CsCl-type IrAl, chromium at the aluminum position, substitution level 1/16
functional: HSE06
electronic density of states near the Fermi level (within about 0.4 eV): 0.155 states/eV per atom
spin polarisation near the Fermi level: 42.30 %
cell spin magnetic moment: 4.51 Bohr magnetons
largest local spin magnetic moment μ_spin: 3.590 Bohr magnetons

Sc2TeSe (R3m), phosphorus at the tellurium position, substitution level 1/7
functional: HSE06
electronic density of states near the Fermi level (within about 0.4 eV): 0.281 states/eV per atom

HfNiCuIn (P-3m1), neutral copper on the nickel site, simulation box of 32 atoms
functional: PBEsol
electronic density of states near the Fermi level (within about 0.4 eV): 0.509 states/eV per atom

GaB3N2P2 (Cm), indium at the gallium position (3-fold site), substitution level 1/4
functional: HSE06+D3(BJ)
electronic density of states near the Fermi level (within about 0.4 eV): 0.081 states/eV per atom

Zr4C2SbAs (P-6m2)
functional: LAK
electronic density of states near the Fermi level (within about 0.4 eV): 0.432 states/eV per atom

Ag10Au2AlSn3 (Pmm2), far pair
functional: r2SCAN+SOC
remark: doubtful
electronic density of states near the Fermi level (within about 0.4 eV): 0.265 states/eV per atom

Co2FeSi (Fm-3m), rhenium at the silicon position, substitution level 1/8
functional: r2SCAN
remark: doubtful
electronic density of states near the Fermi level (within about 0.4 eV): 0.416 states/eV per atom
spin polarisation near the Fermi level: -9.38 %
cell spin magnetic moment: 50.03 Bohr magnetons
largest local spin magnetic moment μ_spin: 3.158 Bohr magnetons

BaCo2Ga3 (Cmcm)
functional: MS-PBEl
electronic density of states near the Fermi level (within about 0.4 eV): 0.700 states/eV per atom